{"compound": "amorphous In-Ga oxide (In:Ga = 2:1)", "system": "O atom (bonded to 2 In and 1 Ga; 2.66 Å from the defect) at interstitial H (charge -1; as H on metal; nearest metals Ga at 1.6 Å, In at 2.5 Å, In at 2.8 Å, In at 3.0 Å and Ga at 3.2 Å)", "method": "DFT (r2SCAN)", "remark": "not checked against measurements; a learned potential made the glass; usually not the lowest form at this charge; without the cell's charged background, about 0.2 eV higher per unit of positive charge; with the core hole its sign may differ", "initial-state O 1s binding-energy shift (relative to its element's mean in the defect-free film) [eV]": -0.18, "initial-state O 1s binding-energy shift (relative to the same atom without the defect) [eV]": -0.22}
{"compound": "interfacial Zn at coincident Ru(0001)/TaN(0001) (WC type, N-terminated)", "system": "solute coverage 1 atom per 1.01 nm², 16:13 coincidence cell, 13.9° rotation, TaN strained 2.2% and 2.2%", "method": "DFT (r2SCAN)", "remark": "this method missed its lab check; an idealized interface, with no sites tried inside the TaN; the fracture surfaces are metastable", "Rice-Wang change in the work of separation per solute atom (negative if embrittling) (solute on the Ru fracture surface) [eV]": -0.25, "change in the work of separation per area (solute on the Ru fracture surface) [J/m²]": -0.04}
{"compound": "monoclinic hafnium dioxide", "system": "carbon on the oxygen site adjacent to titanium on the hafnium site, charge -1, spin 1/2, on the O site with 4 Hf at a mean 2.20 Å, about C1 symmetry, nucleus: C with 1 Ti at 1.98 Å and 3 Hf at 2.25 to 2.34 Å, part of the defect and with the most spin", "method": "hybrid DFT (HSE06)", "remark": "this charge is never the stable one", "principal ¹³C hyperfine value (smallest in size) [MHz]": -21.8, "principal ¹³C hyperfine value (middle in size) [MHz]": -23.2, "principal ¹³C hyperfine value (largest in size) [MHz]": 148, "core-polarization part of the isotropic ¹³C hyperfine coupling [MHz]": -69.5}
{"compound": "gas-phase reaction between SiBr4 and GeH3 yielding SiBr3 and GeH3Br by abstraction", "method": "PBE0-D3(BJ)//ωB97X-D3(BJ)", "remark": "the same calculation in ωB97M-V missed its lab check on activation energies", "activation enthalpy at 298 K (from separated reactants, doublet path) [kJ/mol]": 22.1}
{"compound": "β-Si3N4 (0001) surface with NH2 and NH densities of 6.0 and 6.0 nm⁻², respectively", "system": "reaction N-SiCl3* + NH2 → N-SiCl2(NH2)* + Cl (ligand's substitution by a radical; following N-H* + SiCl4 → N-SiCl3* + HCl; the grafted Si is bonded to one NH of the surface), 1.50 nm² surface cell", "method": "transition-state theory on rev-vdW-DF2//r²SCAN+rVV10", "remark": "not checked against measurements; the products lie above the transition state", "log10 of the rate of crossing the barrier in s⁻¹ (from the gas at 1 Torr, per free site, 200 °C)": 1.2, "log10 of the rate of crossing the barrier in s⁻¹ (from the gas at 1 Torr, per free site, 300 °C)": 1.4, "log10 of the rate of crossing the barrier in s⁻¹ (from the gas at 1 Torr, per free site, 400 °C)": 1.6, "log10 of the rate constant of crossing the barrier in s⁻¹ (from the start of the path, 100 °C)": 6.5, "log10 of the rate constant of crossing the barrier in s⁻¹ (from the start of the path, 200 °C)": 7.5, "log10 of the rate constant of crossing the barrier in s⁻¹ (from the start of the path, 300 °C)": 8.1}
{"compound": "amorphous indium gallium zinc oxide with an atomic ratio of In:Ga:Zn = 1:1:2", "system": "O atom (bonded to 4 Zn; 3.32 Å from the defect) at interstitial H (charge -1; as a hydroxyl; nearest metals Zn at 2.5 Å, Ga at 2.5 Å, Zn at 2.6 Å, Ga at 2.7 Å and Zn at 2.8 Å)", "method": "DFT (r2SCAN)", "remark": "such values missed their lab check; a learned potential made the glass; metals trap two of the electrons, and in HSE06 such forms are almost never as stable as charge +1; includes a lasting rearrangement of the glass", "quadrupole coupling C_Q of ¹⁷O [MHz]": 3.05, "field-gradient asymmetry η": 0.82}
{"compound": "clean (100) face of germanium with p(2×2)-ordered buckled dimers", "system": "band of the Ge-Si stretch of Si bonded to three C and Ge (mixed with the motion of the slab's own bonds; one mode per cell) at the reacting site after the step SiMe3(NMe2) → SiMe3* + NMe2*, cell area 1.3 nm²", "method": "rev-vdW-DF2", "remark": "the product may have lower forms", "mean length of the stretching bonds [Å]": 2.408}
{"compound": "InMe3 adsorbed on bare Si(111), with adatoms and rest atoms (2×2)", "system": "coverage 0.65 per nm², intact", "method": "r²SCAN+rVV10", "remark": "this method missed its lab check; at best metastable, as a reacted form is lower in r2SCAN+rVV10", "adsorption energy (negative if bound) [eV]": -1.07}